Calculated properties

monoclinic HfO₂ in No. 14, Ta interstitial (Taᵢ), charge +2, spin 1/2, about C1 symmetry, nucleus: O with 1 Ta at 2.12 Å and 4 Hf at 2.13 to 2.44 Å, 2.12 Å from the atom with the most spin; PBEsol on HSE06 geometries (remark: the sign means little, as η is near 1); ¹⁷O nuclear quadrupole coupling e²Qq/h: 1.90 MHz
α-quartz SiO₂, O–O defect pair (Oᵢ–Oᵢ), charge +1, spin 1/2, about C2 symmetry, nucleus: O with 2 Si at 1.64 Å, 2.08 Å from the atom with the most spin, mean of 2 alike; r²SCAN on HSE06 geometries (remark: the sign means little, as η is near 1); ¹⁷O nuclear quadrupole coupling e²Qq/h: -4.85 MHz
sapphire (Al₂O₃), vacancy–F defect pair (VAl–FO), charge 0, spin 1, about C1 symmetry, nucleus: O with 4 Al at 1.86 to 2.07 Å, 2.29 Å from the atom with the most spin; r²SCAN on HSE06 geometries; ¹⁷O nuclear quadrupole coupling e²Qq/h: 3.31 MHz; spin density integrated over the atom's Voronoi cell: 0.147 electrons